Simulation summary

| compound | symmetry | case | functional | share of the lattice thermal conductivity that is tunnelling between modes at 300 K by the Boltzmann equation in a learned potential, with one element's mass changed [%] | share of the heat-carrying phonons' scattering that is by four-phonon collisions at 300 K by the Boltzmann equation in a learned potential, with one element's mass changed [%] | free path beyond which half of the heat is carried at 300 K by the Boltzmann equation in a learned potential, with one element's mass changed [nm] | lattice thermal conductivity along a at 300 K by the Boltzmann equation in a learned potential, with one element's mass changed [W/(m K)] | lattice thermal conductivity along b at 300 K by the Boltzmann equation in a learned potential, with one element's mass changed [W/(m K)] | lattice thermal conductivity along c at 300 K by the Boltzmann equation in a learned potential, with one element's mass changed [W/(m K)] |
|---|---|---|---|---|---|---|---|---|---|
| CsLuMg2Se4 | P-3m1 | temperature: 300, mass of: Cs, mass: 39.1 | Boltzmann equation in PET-MAD, on a structure that the potential relaxed and DFT didn't, with Cs's mass set to 39.1 | 2.00 | 9.0 | 29.6 | 6.63 | 6.63 | 1.81 |
| rhombohedral HgNiO2 | R-3m | temperature: 300, mass of: Hg, mass: 63.5 | Boltzmann equation in PET-OMat, on a structure that the potential relaxed and DFT didn't, with Hg's mass set to 63.5 | 0.89 | 5.1 | 47.2 | 15.37 | 15.37 | 30.01 |
| rhombohedral KO2V | R-3m | temperature: 300, mass of: K, mass: 10.0 | Boltzmann equation in PET-OMat, on a structure that the potential relaxed and DFT didn't, with K's mass set to 10 | 7.74 | 6.8 | 5.2 | 7.03 | 7.03 | 4.07 |
| trigonal Ga3NaP4Sn | P3m1 | temperature: 300, mass of: Na, mass: 6.9 | Boltzmann equation in PET-MAD, on a structure that the potential relaxed and DFT didn't, with Na's mass set to 6.9 | 0.64 | 8.2 | 45.1 | 14.62 | 14.62 | 1.82 |
| rhombohedral BaFe3PtSb12 | R-3 | temperature: 300, grain: 50, mass of: Ba, mass: 39.0 | Boltzmann equation in PET-MAD, on a structure that the potential relaxed and DFT didn't, with Ba's mass set to 39 | 2.14 | 4.1 | 98.1 | 7.76 | 7.76 | 8.77 |
| ZnAlBiTe | R3m | temperature: 300, mass of: Al, mass: 114.8 | Boltzmann equation in PET-MAD, on a structure that the potential relaxed and DFT didn't, with Al's mass set to 114.8 | 0.54 | 17.4 | 267.2 | 13.17 | 13.17 | 11.07 |
| orthorhombic MgO4SiZn | Imma | temperature: 300, grain: 20, mass of: Zn, mass: 24.3 | Boltzmann equation in PET-MAD, on a structure that the potential relaxed and DFT didn't, with Zn's mass set to 24.3 | 4.45 | 5.9 | 39.3 | 17.49 | 18.88 | 18.69 |
| NdRhTe | F-43m | temperature: 300, mass of: Rh, mass: 192.2 | Boltzmann equation in PET-OMat, on a structure that the potential relaxed and DFT didn't, with Rh's mass set to 192.2 | 4.64 | 11.5 | 8.8 | 1.70 | 1.70 | 1.70 |
| monoclinic BaCs2SnTe4 | P2_1/c | temperature: 300, mass of: Cs, mass: 39.1 | Boltzmann equation in PET-MAD, on a structure that the potential relaxed and DFT didn't, with Cs's mass set to 39.1 | 36.10 | 9.1 | 11.9 | 0.30 | 0.29 | 0.30 |
| MgBeTe2 | Pna21 | temperature: 300, mass of: Be, mass: 24.3 | Boltzmann equation in PET-MAD, on a structure that the potential relaxed and DFT didn't, with Be's mass set to 24.3 | 0.67 | 14.8 | 107.2 | 13.47 | 13.28 | 14.83 |
| orthorhombic Al2O4Sn | Ama2 | temperature: 300, mass of: Sn, mass: 207.2 | Boltzmann equation in PET-MAD, on a structure that the potential relaxed and DFT didn't, with Sn's mass set to 207.2 | 6.14 | 6.8 | 22.5 | 4.09 | 5.32 | 4.95 |
| cubic barium magnesium tungstate | Fm-3m | temperature: 300, mass of: Mg, mass: 55.9 | Boltzmann equation in PET-MAD, on a structure that the potential relaxed and DFT didn't, with Mg's mass set to 55.9 | 3.59 | 7.5 | 24.2 | 6.62 | 6.62 | 6.62 |
| rhombohedral AlAsMgSe | R3m | temperature: 300, mass of: Mg, mass: 54.9 | Boltzmann equation in PET-MAD, on a structure that the potential relaxed and DFT didn't, with Mg's mass set to 54.9 | 1.13 | 13.1 | 69.3 | 18.42 | 18.42 | 8.83 |
| tetragonal CdGa2P4Si | I-42m | temperature: 300, mass of: Si, mass: 118.7 | Boltzmann equation in PET-MAD, on a structure that the potential relaxed and DFT didn't, with Si's mass set to 118.7 | 0.24 | 12.0 | 399.8 | 27.27 | 27.27 | 23.40 |
| Na2AgCu3O6 | C2/m | temperature: 300, mass of: Ag, mass: 23.0 | Boltzmann equation in PET-MAD, on a structure that the potential relaxed and DFT didn't, with Ag's mass set to 23 | 4.00 | 15.0 | 15.6 | 3.01 | 29.15 | 3.42 |